Calculated properties

Within r2SCAN with HSE06 band edges + a polaron self-interaction correction, Gd on B's site in BN (space group F-43m) (remark: not converged with the cell's size; such peaks were too low in GaN) is found to have an emission maximum assuming radiative electron capture by a center of charge +1 of 4.48 eV. Within r²SCAN, interstitial O near the interface of amorphous Al2O3 on β-Ga2O3(-201) (0.7 Å into the β-Ga2O3 from interface 1, bonded to 3 Ga at charge +1, bonded to 3 Ga at charge -2) (remark: one site in one model; a metastable level in HSE06; not converged with the cell's size; its depth differs with its charge; the same calculation in HSE06 missed its lab check) is found to have an E(-1/-2) − EV(β-Ga2O3) of 1.97 eV. A nickel dopant on a hafnium site (Ni_Hf) in HfSiO4 (space group No. 141) was studied in HSE, where its shortest Ni–O separation, defect charge -2 equals 2.08 Å, its Ni displacement from the ideal lattice site, charge state -2 equals 0.33 Å, its shortest Ni–O separation, defect charge -3 equals 2.16 Å and its Ni displacement from the ideal lattice site, charge state -3 equals 0.01 Å. The reaction SiH3* → SiH2* + H* (further dissociation; following SiH3(NiPr2) → SiH3* + NiPr2*; the grafted Si is bonded to one N of the surface) on bare β-Si3N4(0001) (lateral cell size 1.50 nm²) was studied in r2SCAN+rVV10 (remark: not checked against measurements), where its ΔEr equals 0.39 eV and its reaction energy (to the product, at the best site found) equals -1.01 eV. Within r²SCAN, interstitial O near the interface of amorphous SiO2 on amorphous InGaZnO4 (model 2) (6.3 Å into the amorphous InGaZnO4 from interface 2, bonded to 1 Ga + 1 In + 1 Zn at charge +2, bonded to 1 Ga + 1 In + 1 Zn at charge -2, Fermi level at the VBM of amorphous InGaZnO4, against O2 molecules) (remark: one site in one model; the defect moves or rebonds away from this site; not checked against measurements) is found to have a defect formation energy E_f for q = 0 of 0.93 eV. the reaction Al(N(CH3)2)2Cl* → Al(N(CH3)2)Cl* + N(CH3)2* on Al/Cu-terminated θ-CuAl2(101) was studied in harmonic transition-state theory on r2SCAN+rVV10//rev-vdW-DF2 (remark: the same calculation in rev-vdW-DF2 missed its lab check on barriers), where its base-10 logarithm of the forward reaction rate constant in s⁻¹ at 200 °C equals 7.5, its base-10 logarithm of the forward reaction rate constant in s⁻¹ at 300 °C equals 8.6, its base-10 logarithm of the forward reaction rate constant in s⁻¹ at 400 °C equals 9.4, its log₁₀(k_−1/s⁻¹), reverse step, per site with θ = 1 for each reacting adsorbate, T = 300 °C equals 8.2 and its log10 of the probability of reaction per surface impingement from the gas at 300 °C equals 0.0. Within r2SCAN+rVV10//rev-vdW-DF2, SiHI2* on iPr-amd-precovered Si-terminated CoSi2(111) (1.3 iPr-amd per nm²) (1.49 nm² cell, iPr-amd: N,N'-diisopropylacetamidinate) (remark: the same calculation in rev-vdW-DF2 missed its lab check on clean surfaces; an adsorbed state may be short-lived; the clean surface's cell may differ in width) is found to have an E_ads − E_ads(clean surface), positive if weaker of 0.34 eV. Within HSE, In on Hf's site near the interface of amorphous HfO2 on amorphous In3GaZn2O8 (2.1 Å into the amorphous HfO2 from interface 2, at a site bonded to 7 O) (remark: one site in one model; a metastable level; involves a charge at which the stack's own anions bond to each other; this method missed its lab check) is found to have a defect level (+1/0) above EV of a-In3GaZn2O8 of 1.70 eV, a (+1/0) charge transition level below the CBM of amorphous In3GaZn2O8 of 0.56 eV, a defect level (+1/0) above EV of a-HfO2 of 1.64 eV and a (+1/0) charge transition level below the CBM of amorphous HfO2 of 3.91 eV. the elementary step Al(CH3)3* → Al(CH3)2* + CH3* on RhAl(110) (Al/Rh termination) precovered with 3.0 PF3 per nm² (lateral cell area: 1.01 nm²) was studied in rev-vdW-DF2 (remark: this method missed its lab check on clean surfaces' barriers; the clean surface's value is doubtful), where its ΔEa,app (covered − clean), with gas-phase reference states equals 0.29 eV. Within CCSD(T)//ωB97X-D3(BJ), the gas-phase ion-pair formation e⁻ + ZnMe(tBu) → Zn(tBu)⁺ + CH3⁻ + e⁻ (remark: not checked against measurements) is found to have a thermodynamic threshold energy at 0 K of 9.59 eV. An O atom (bonded to 4 In; 2.76 Å from the defect) at an O vacancy holding one H (charge +1; as H on metal; the missing O was bonded to 4 In; nearest metals In at 2.0 Å, In at 2.4 Å, In at 2.5 Å, In at 2.6 Å and In at 3.4 Å) in In2O3 in the amorphous state was studied in r²SCAN (remark: such values missed their lab check; a learned potential made the glass), where its ¹⁷O quadrupolar coupling constant C_Q equals 3.90 MHz and its EFG asymmetry parameter η equals 0.20. Within r²SCAN, an H atom (neighbours Ga at 1.55 Å (which has 3 O); nearest O at 2.48 and 2.55 Å) at an O vacancy holding one H (charge -1; as H on metal; the missing O was bonded to 1 In and 2 Ga; nearest metals Ga at 1.6 Å, In at 1.7 Å, Ga at 2.1 Å, In at 3.5 Å and In at 3.6 Å) in amorphous In-Ga-Zn-O (In:Ga:Zn = 4:1:1) (remark: such values missed their lab check, which had only other elements; a learned potential made the glass; it may ionize in a larger cell; metals trap two of the electrons, and in HSE06 such forms are almost never as stable as charge +1) is found to have a ²H quadrupolar coupling constant (C_Q) of 0.077 MHz and an EFG asymmetry parameter η of 0.04.